Simulation summary

r2SCAN predicts that YFe (#194) has a formation energy of 0.33 eV/atom. r²SCAN+D3(BJ) predicts that AgS2TaO7 (#63) (+1.6% equibiaxial strain in (100), other strain components zero) (remark: doubtful) has an electron effective mass of 2.23 m_e. r2SCAN predicts that Ti4CoAl3 (#8) (-1% equibiaxial strain in (001)) has a lattice constant a of 10.43 Å, a lattice constant b of 2.992 Å, a lattice constant c of 9.081 Å, a density of 4.519 g/cm³, a mean distance to the nearest neighbour of 2.602 Å and a shortest distance from Al to its first shell of neighbours of 2.521 Å. PBEsol gives Sr4As2ClBr (#74) a formation energy of -1.63 eV/atom. r2SCAN predicts that Ag2HgGeSe2Te2 (P1) has a density of 6.362 g/cm³, a mean distance to the nearest neighbour of 2.534 Å, a lattice constant a of 7.219 Å, a lattice constant b of 7.275 Å and a lattice constant c of 9.157 Å. r2SCAN gives Ta2Zn2C (#166) an elastic constant C33 of 218.7 GPa, an elastic constant C44 of 20.22 GPa, a Poisson's ratio (Hill average) of 0.385, a longitudinal speed of sound in a polycrystal of 4.072 km/s, a transverse speed of sound in a polycrystal of 1.760 km/s and an elastic Debye temperature of 242.5 K. PBEsol gives K2SnAs2 (Ibam) (+0.8% uniaxial strain along [010]) a hole mass (harmonic mean over directions) of 1.261 m_e, an energy relative to the unstrained cell of 0.143 meV/atom and a uniaxial stress, positive in tension of 0.178 GPa. HSE06 predicts that Pd2HfGe2 (#139) has a calculated band gap of 0.00 eV.